Simulation summary

- WAl<sub>5</sub> (space group P6<sub>3</sub>22), Au<sub>Al</sub> (site 1 of 3), 1/30 substitution: r2SCAN+SOC ΔE<sub>sub</sub> 1.00 eV
- Co3Ga4 (space group R-3m): DFT (PBEsol) unit cell dimension a 3.998 Å, c 19.22 Å
- LaMnSbO<sub>6</sub> (space group P312), (11-20) face, thickness t = 7.7 Å: TASK largest atomic spin magnetic moment 3.059 μB
- Fe2MnGeN (space group I4/mcm), (100) surface, 5.1 Å film: DFT (r2SCAN) (remark: not the ground state; doubtful) γ<sub>surf</sub> 1.06 J/m2
- ZrPt<sub>6</sub>Sn (space group P4/mmm), W<sub>Zr</sub>, 1/4 substitution: DFT (r2SCAN) unit cell dimension a 4.014 Å, c 8.047 Å, mean distance between the dopant and its 12 nearest neighbours 2.773 Å, change in cell volume per atom -0.607 %
- YNiCuZn (space group R3m), neutral Y-on-Cu antisite, 32-atom cell: DFT (r2SCAN) mean outward relaxation of the nearest neighbours around the defect 0.121 Å, maximum host-atom displacement 0.377 Å
- rutile RuO<sub>2</sub>, N<sub>O</sub>, with 6.25% nitrogen: DFT (PBEsol) density of states within about 0.4 eV of the Fermi energy 0.670 states/eV per atom
- ordered Rb<sub>2</sub>S<sub>0.5</sub>Se<sub>0.5</sub> (space group P4/mmm), (101) face, thickness t = 9.0 Å: r2SCAN+D3(BJ) E<sub>vac</sub> − E<sub>CBM</sub> 0.85 eV
- SnGeS<sub>2</sub>Se<sub>2</sub> (space group P3m1): DFT (r2SCAN) computed widest DOS gap near the Fermi level E<sub>F</sub> 0.323 eV, computed HOMO-LUMO energy gap ΔE<sub>HL</sub> 0.323 eV
- Co<sub>2</sub>Ga<sub>2</sub>Sn (space group P-3m1), v<sub>Ga</sub><sup>0</sup>, 30 atoms per supercell: hybrid DFT (HSE06) (remark: doubtful) total spin magnetic moment of the cell 14.13 μB, largest atomic spin magnetic moment 1.642 μB
- AgGa<sub>2</sub>Al<sub>5</sub> (space group C2/m): hybrid DFT (HSE06) density of states within about 0.4 eV of the Fermi energy 0.302 states/eV per atom
- SbSeCl (space group R-3m), Pb<sub>Sb</sub>, 1/8 substitution: rVV10 ΔE<sub>sub</sub> 0.00 eV
- Fe<sub>2</sub>AlSi (space group P4/mmm), (110) face, thickness t = 7.9 Å: DFT (r2SCAN) density of states within about 0.2 eV of the Fermi energy 0.534 states/eV per atom, spin polarization ratio near the Fermi energy -19.12 %, largest atomic spin magnetic moment 2.302 μB
- rock-salt GaN, Cl<sub>N</sub>, 1/27 substitution: DFT (PBEsol) ΔE<sub>sub</sub> 2.32 eV
- In<sub>3</sub>Ge (space group I4/mmm): RPA@r2SCAN enthalpy of formation 0.17 eV atom⁻¹
- Sc<sub>3</sub>RhPd<sub>2</sub>Ga<sub>3</sub> (space group P-62m): DFT (r2SCAN) density of states within about 0.2 eV of the Fermi energy 0.604 states/eV per atom
- Ta<sub>3</sub>Nb<sub>2</sub>VC<sub>6</sub> (space group C2/m), (010) face, thickness t = 9.3 Å: r2SCAN+SOC work function 3.75 eV
- UReB<sub>4</sub> (space group Cmmm), (010) face, thickness t = 4.6 Å: hybrid DFT (HSE06) work function 3.24 eV
- cubic AlAs, (110) face, thickness t = 4.0 Å: HSE06@PBE ionisation energy 6.11 eV; vs observed: AlAs (F-43m): ionisation energy 6 eV
- ZrAg<sub>2</sub>In (space group P4mm), (110) face, thickness t = 6.8 Å: DFT (PBEsol) γ<sub>surf</sub> 1.22 J/m2
- W4MoGe5Si5 (space group Cm), neutral Si vacancy (site 3 of 5), 30-atom cell: hybrid DFT (HSE06) density of states within about 0.4 eV of the Fermi energy 0.285 states/eV per atom
- pyrochlore Gd<sub>2</sub>Hf<sub>2</sub>O<sub>7</sub>: EV93 largest atomic spin magnetic moment 6.750 μB
- PtSn<sub>2</sub> (space group P2<sub>1</sub>/c): hybrid DFT (HSE06) computed band-gap energy 0.00 eV
- Au<sub>3</sub>Ag<sub>7</sub> (space group C2/m), (001) face, thickness t = 14.3 Å: hybrid DFT (HSE06) computed band-gap energy 0.00 eV
- Pt<sub>3</sub>In<sub>2</sub> (space group P6<sub>3</sub>/mmc), Bi<sub>In</sub> (site 3 of 3), 1/16 substitution: DFT (r2SCAN) ΔE<sub>sub</sub> 1.39 eV
- MnAu2Sn6 (space group Immm), (001) surface, 14.3 Å film: DFT (r2SCAN) (remark: doubtful) work function 4.46 eV
- Pt5SSe8Te (space group P3m1), neutral Pt vacancy (site 5 of 5), 45-atom cell, from the pure elements: rVV10 defect formation enthalpy ΔH<sub>f</sub> 2.05 eV
- Sc3In2AlN6 (space group P2/m): optPBE-vdW (remark: doubtful: it includes the strain energy of another functional's geometry) enthalpy of formation -1.09 eV atom⁻¹
- CsLiMoO<sub>4</sub> (space group P6<sub>3</sub>): HSE06+BSE binding energy of the first direct exciton 3.072 eV, lowest optically allowed excitonic transition energy 3.467 eV, refractive index n at 589 nm with electron-hole interaction 1.749
- PbCd3Se2Te2 (space group Amm2): DFT (PBEsol) hole effective mass m<sub>h</sub>* harmonically averaged over directions 0.589 m0, Hill shear modulus 13.02 GPa, E<sub>VRH</sub> 35.19 GPa, Poisson's ratio ν<sub>H</sub> in the Hill approximation 0.351, polycrystalline longitudinal sound velocity 3.004 km s⁻¹
- LuPdAu<sub>3</sub> (space group Cm): DFT (PBEsol) density of states within about 0.4 eV of the Fermi energy 0.374 states/eV per atom, highest phonon frequency at q = 0 for the cell used in the calculation 141.4 cm^-1, mixing energy relative to LuPd<sub>4</sub> and LuAu<sub>4</sub> in the I4/m structure -25.37 meV atom⁻¹
- Ge<sub>3</sub>Si<sub>2</sub>C (space group P3m1), C<sub>Ge</sub><sup>0</sup> (next to 3 Ge and 1 Si), vs. pure elements, 24 atoms/cell: DFT-LDA (remark: doubtful: it includes the strain energy of another functional's geometry) defect formation enthalpy ΔH<sub>f</sub> 1.03 eV